First-principles data

GaN(0001) with 0.75 ML Cl (relative to top-layer Ga), ligand transfer Cl* + Hacac → acac* + HCl, which hands acac to a top Ga atom (originally bonded to 3 N and 2 Cl), lateral cell area of 1.05 nm² / ωB97M-V//r²SCAN+rVV10 (remark: not checked against measurements; includes a rearrangement after desorption; other bonds change too; the polar slab has an unscreened field) / energy of the desorbed gaseous product relative to its adsorbed state: -0.31 eV
zinc-blende ZnTe, Ca_{Zn} center / HSE / single stable charge state of the dopant: 0.00 e
β-phase Si3N4(10-10) with 4.5 nm⁻² NH2 and 4.5 nm⁻² NH, with 4.5 nm⁻² NH2 exchanged for Br, reaction NH2(surface) + HBr(g) → Br(surface) + NH3(g), lateral cell area of 1.32 nm² / r²SCAN+rVV10 (remark: not checked against measurements) / mean ΔE_rxn from zero up to this coverage: 0.00 eV / average reaction energy from 3.0 per nm² to this coverage: 0.11 eV
Si dangling bond (backed by one Ge, one O and one Si) near the interface of HfO2/SiO2 on Si0.75Ge0.25(001) strained to Si, 0.6 Å into the Si0.75Ge0.25 from interface 1, the upper (001) face of Si0.75Ge0.25 against SiO2, total charge 0, reaction: Si• + H2 → Si-H + H / HISS (remark: one path at one site in one model; the same calculation in HSE06 missed its lab check) / ΔE_rxn (separated reactants → separated products): 0.93 eV
dissociation of adsorbed N2H4 into adsorbed NH2NH and H on (CH3)3CN-precovered Mo(110) (2.9 (CH3)3CN per nm²), simulation cell of 1.75 nm² in the surface plane / rev-vdW-DF2 / nitrogen-hydrogen distance in the activated complex (bond being broken): 1.40 Å / imaginary frequency of the transition state (magnitude, rigid slab): 1338 cm⁻¹ / Q_ads^TS (Bader, net): -0.40 e / ZPE difference between transition state and initial state: -0.22 eV
clean bixbyite In2O3(111) surface, surface O atom (bonded to N of the adsorbate; 1.7 Å above the adsorbate-free surface's top heavy atom) beside reacted NF3 (split into NO (with O from the slab, on O) and 3 × F (on In)), at a coverage of 0.56/nm² / r²SCAN ΔSCF on r²SCAN+rVV10 geometries (remark: its lab check passed, but had no case like this; other products may be lower) / initial-state term of ΔEB(O 1s) relative to the substrate line: 2.96 eV
diamond-cubic germanium (Fd-3m), Cu_{Ge} center, q=-1, S=1, approx. C3v, expt. lattice / HSE (remark: the ground state is unsure; probably depends on the cell's size; sensitive to the k-mesh) / sum of Cu atomic spin populations: 0.29 electrons / sum of Ge atomic spin populations: 1.71 electrons
WC (P-6m2), Be migration by the vacancy mechanism, on C's site, paired with a vacancy of C / optB86b-vdW on r²SCAN geometries (remark: not checked against measurements; activation energies built on it missed their lab check) / migration barrier within the (001) plane: 3.03 eV / upper bound on the 3D migration barrier: 4.91 eV / highest saddle-point energy for solute jumps, relative to the most stable solute–vacancy pair: 0.84 eV
tetragonal HfAl3 (I4/mmm), isolated 0.81 nm thick (101) slab, Al3Ti-type (D022), 9 atomic planes, Al termination on both sides, truncated 0.90 Å above the next Al layer, 300 K, transport direction [1-1-1] / PBEsol + non-self-consistent spin-orbit coupling on rescaled r²SCAN geometries (remark: not checked against measurements; partly reconstructed from the ideal cut) / width-normalized ballistic conductance at ΔEF = -0.2 eV: 4.52 G₀/nm / width-normalized ballistic conductance at ΔEF = -0.1 eV: 3.83 G₀/nm / width-normalized ballistic conductance at ΔEF = +0.1 eV: 3.39 G₀/nm / width-normalized ballistic conductance at ΔEF = +0.2 eV: 3.59 G₀/nm
monoclinic HfO2 (P21/c), C on O's site next to Sn on Hf's site, on the O site with 4 Hf neighbours at a mean 2.20 Å, net spin 2 μB at charge 0 and 1 μB at charge -1, in a metastable form at charge 0 / r²SCAN + one-dimensional multiphonon theory with HSE06 coupling (remark: one charge is never the lowest (negative U); other routes probably dominate; such values missed their lab check badly, and real capture can be far faster) / electron trapping cross-section at room temperature, direct multiphonon mechanism, trap charge 0 before capture: 1.4e-22 cm²
regular Si-O bond near the SiO2/Si(001) interface, 0.7 Å into the amorphous SiO2 from interface 1, total charge 0, reaction: among the atoms of Si-O + HF, a step that breaks F-H and forms Si-F and O-H / r²SCAN (remark: one path at one site in one model; a more direct path may be much lower; the reactants have a lower arrangement; not checked against measurements) / barrier for the forward reaction: 0.94 eV
fluorinated (10-10)-oriented wurtzite ZnO, fluorine areal density 11.9×10¹⁴ cm⁻², ligand transfer F* + SiI(CH3)3 → I* + SiF(CH3)3, which hands I to a top Zn atom (originally bonded to 4 F and 1 O), lateral cell area of 1.34 nm² / HSE06-D3(BJ)//r²SCAN+rVV10 (remark: r2SCAN+rVV10 missed its lab check on barriers; a higher saddle may lie on the way; the surface is metastable, as it has a lower form) / activation barrier relative to the adsorbed state: 0.38 eV / ETS relative to the separated reactants: -0.36 eV / backward barrier from the adsorbed product state: 1.57 eV
dissociative electron attachment to gas-phase NbCl4(NCO) yielding Cl⁻ and NbCl3(NCO) / CCSD(T)//ωB97X-D3(BJ) (remark: not checked against measurements; some of this molecule's thresholds have a large triples correction) / thermodynamic threshold (T = 0 K): -0.51 eV
monoclinic Al3YN4 (Cm), Rh_{Al} center, ordered-alloy cell, site 2a, N coordination number 4, mean interatomic distance to these N atoms 1.95 Å / DD-RSH-CAM (remark: less sure for a partly filled d or f shell) / charge-state transition level (−/2−) referenced to the VBM: 3.58 eV / charge-state transition level (−/2−) under the CBM: 0.68 eV
abstraction reaction Al(CH3)3 + F → Al(CH2)(CH3)2 + HF in the gas phase / ωB97X-D3(BJ) / entropy of reaction at 298 K and 1 bar: 23.6 J/(mol K) / ΣZPE(products) − ΣZPE(reactants): -8.0 kJ mol⁻¹
free-standing rutile (P42/mnm) TiO2(001) slab with 10 cation layers, 2×2 surface cell of 84 Å², each face with 2 units of 3 O exchanged for 2 N / r²SCAN+rVV10 (remark: not checked against measurements) / surface energy γ (mean of both faces, relative to the crystal and free NH3 and H2O at 0 K): 3.56 J/m2 / reaction energy per 3 O replaced by 2 N in the bare film, consuming NH3 and releasing H2O (negative if favorable): 4.948 eV / size of the vacuum-level shift from one face to the other: 0.42 eV / IP − IP_bare (each from the bulk valence band edge and averaged over both faces): 0.15 eV
hexagonal tantalum nitride (P-6m2), Zn_{i} center / PBEsol on r²SCAN geometries (remark: not checked against measurements) / dissolution energy of Zn, referenced to bulk Zn: 9.46 eV
free-standing (111) slab of polar orthorhombic (Pca21) Hf0.5Zr0.5O2 with 3 cation layers, polar axis along c, alternating Hf and Zr planes, 4 H2O adsorbed on each surface and 1 H⁺ transferred from the positive to the negative surface per 45 Å² cell / HSE06 on r²SCAN+rVV10 geometries (remark: not checked against measurements; some molecules are loosely bound and turn easily; sensitive to the arrangement of H; the k-mesh can miss a band edge) / electron affinity from the bulk CBM at the negative polar surface: 0.36 eV
Mg at the [1-10]-tilt Σ11 (113) symmetric grain boundary in fcc Al, replacing Al, 7.56 solute atoms per nm² / r²SCAN / minimum Mg-Mg distance: 2.82 Å / minimum Mg-Al internuclear distance: 2.90 Å / extra boundary-normal displacement of the grains compared with the clean boundary (positive = expansion): 0.29 Å
GaN/Si3N4 heterostructure formed on the polar surfaces of GaN, N atom (bonded to 3 Si at 1.69 to 2.08 Å; 2.3 Å from the defect's centre; 3.1 Å into the amorphous Si3N4 from the interface at the N face (000-1) of GaN) at interstitial H (charge -1; 1.0 Å into the amorphous Si3N4 from the interface at the N face (000-1) of GaN) in a stack / HSE06 ΔSCF (remark: atoms' shifts narrowly missed their lab check; one small model of the interface; includes this model's interface dipole) / N 1s binding energy shift referenced to the average in the interior of defect-free GaN: -1.09 eV
zinc-blende gallium phosphide (F-43m), Sn_{P} center, M_tot = 1 μ_B at q = 0, M_tot = 0 μ_B at q = -1 / HISS (remark: this method missed its lab check) / charge-state transition level (0/−) referenced to the VBM: 0.68 eV / charge-state transition level (0/−) under the CBM: 1.86 eV
sandwich of non-crystalline ZrO2 between TiN(001) slabs (oxygen content raised by 5.2 atoms per nm²), N on O's site (2.0 Å into the amorphous ZrO2 from the electrode's outer plane; nearest its centre are N at 0.0 Å, Ti at 1.8 Å and Zr at 2.1 Å) in a stack / PBEsol on r²SCAN geometries (remark: atoms' shifts narrowly missed their lab check; one small model of the interface) / initial-state contribution to the defect-induced N 1s binding-energy shift of an atom 2.9 Å from the defect's center: -0.07 eV / initial-state contribution to the defect-induced O 1s binding-energy shift of an atom 3.0 Å from the defect's center: -0.04 eV / initial-state ΔBE(N 1s) due to the defect (avg. of 2 atoms, 3.0 Å from defect center): -0.10 eV / initial-state contribution to the defect-induced O 1s binding-energy shift of an atom 3.1 Å from the defect's center: -0.03 eV / initial-state contribution to the defect-induced N 1s binding-energy shift of an atom 3.1 Å from the defect's center: -0.13 eV / initial-state contribution to the defect-induced O 1s binding-energy shift of an atom 3.2 Å from the defect's center: -0.03 eV
wurtzite aluminum nitride (P63mc), As_{Al} center, M_tot = 1 μ_B at q = +1, M_tot = 0 μ_B at q = 0 / DD-r²SCAN (remark: one charge is never the lowest (negative U); such values missed their lab check) / classical (Franck-Condon) emission energy for radiative electron capture at charge +1: 1.69 eV / E_opt (vertical), electron photoionization to the conduction band from charge 0: 4.69 eV / vertical emission energy for radiative hole capture at charge state 0: 1.96 eV / vertical photoionization energy for hole emission from charge state +1: 4.96 eV
the reaction CuI* + H* → Cu* + HI* on Al-terminated θ-CuAl2(001) precovered with 19.2 H per nm², 1.46 nm² cell / harmonic transition-state theory on r²SCAN+rVV10//rev-vdW-DF2 (remark: the same calculation in rev-vdW-DF2 missed its lab check on clean surfaces' barriers; the layer rearranges into a higher form than its reference, and a lower one may exist; the path's real top is probably higher; only an estimate, as no saddle converged) / log10(kf/s⁻¹) at 200 °C, per site at unit coverages: -9.0 / log10(kf/s⁻¹) at 300 °C, per site at unit coverages: -5.3 / log10(kf/s⁻¹) at 400 °C, per site at unit coverages: -2.6
amorphous InGaZnO_x (In/Ga/Zn molar ratio 1/1/4), Zn atom (with a share of the trapped electrons; neighbours O at 1.94 and 2.06 Å; nearest metal Zn at 2.50 Å; 1.07 Å from the defect) at an O vacancy with one H 2.9 Å away (charge -1; as H on metal; the missing O was bonded to 4 Zn; the metals nearest to the vacant site are Zn at 1.1 Å, Zn at 1.6 Å, Zn at 2.2 Å, Zn at 3.2 Å and Zn at 3.3 Å) / r²SCAN (remark: not checked against measurements; a learned potential made the glass; metals trap two of the electrons, and in HSE06 such forms are almost never as stable as charge +1; includes a lasting rearrangement of the glass; without the cell's charged background, about 0.2 eV higher per unit of positive charge; with the core hole its sign may differ) / Zn 1s BE shift (initial state only) vs. mean Zn BE of the defect-free film: 1.02 eV / initial-state ΔBE(Zn 1s) vs. the same atom without the defect: 1.08 eV
cubic gallium arsenide (F-43m), oxygen interstitial at the Ga-core Lomer edge dislocation, Burgers vector 1/2⟨110⟩, line along ⟨110⟩, glide plane (001), core structure: 5/7 ring, one defect per 16.0 Å of line / r²SCAN (remark: this method missed its lab check in Si; may be much too strong, as the cell's other dislocations add to the shear; the crystal between the cell's cores is strongly sheared) / binding energy to the dislocation (positive = attractive) at a Fermi level 0.24 eV above the VBM: 1.63 eV / binding energy to the dislocation (positive = attractive) at a Fermi level 0.37 eV above the VBM: 1.63 eV
monoclinic IGZO (P2/m), Al_{Zn}-Va_{Ga} pair, cation-ordered structure, total magnetic moment 1 μB for q = -1 and 0 μB for q = -2 / r²SCAN (remark: one charge is never the lowest (negative U); the same atoms are lower as another defect; such energies were too low in their lab check) / classical (Franck-Condon) emission energy for radiative electron capture at charge -1: 0.66 eV / E_opt (vertical), electron photoionization to the conduction band from charge -2: 1.53 eV / vertical emission energy for radiative hole capture at charge state -2: 0.26 eV / vertical photoionization energy for hole emission from charge state -1: 1.13 eV
monoclinic zirconia (P21/c), Si_{Zr}-Si_{Zr} pair, charge 0, C1 symmetry, local vibrational mode: the highest of 3 / PBEsol at r²SCAN's lattice (remark: its lab check passed, but had no case like this) / harmonic wavenumber for a supercell of 72 lattice sites with single-k-point sampling: 892 cm⁻¹
pristine InAs (110) facet, C atom (in C2H5; bonded to 3 H and C) of the adsorbed product of the step ZnEt2 → ZnEt* + Et*, at a coverage of 0.64/nm² / r²SCAN ΔSCF on r²SCAN+rVV10 geometries (remark: not checked against measurements; the product may have lower forms) / shift in C 1s core-electron binding energy from that of C bonded to 3 H and C in gas-phase ZnEt2: -1.30 eV / initial-state part of the C 1s shift (relative to C bonded to 3 H and C in gaseous ZnEt2): 0.39 eV / relaxation (final-state) contribution to the C 1s core-level shift relative to C bonded to 3 H and C in gaseous Zn(C2H5)2: -1.69 eV
CuCl2(001) surface, reaction Cu(NMe2)* + Cl* + HNMe2(g) → Cu(NMe2)2* + HCl(g) at a top Cu atom (originally bonded to 4 Cl), lateral cell area of 1.67 nm² / RPBE//r²SCAN+rVV10 (remark: not checked against measurements; a lower magnetic state may exist; a state may be metastable; another spin state is close in energy; its electronic state is in doubt) / ligand-uptake reaction energy: 1.23 eV
amorphous In-Zn oxide (In:Zn = 5:1), O atom (bonded to 4 In at 2.10 to 2.29 Å), defect-free, quenched sample 4 / HSE06 on r²SCAN geometries (remark: such values missed their lab check; a learned potential made the glass) / oxygen-17 quadrupolar coupling C_Q: 3.59 MHz
the reaction CH3OH* → CH2OH* + H* on Rh(211) precovered with 9.4 CO per nm², 1.07 nm² cell / optB88-vdW//rev-vdW-DF2 (remark: not checked against measurements) / surface reaction energy ΔE, each adsorbate in its own cell: 0.81 eV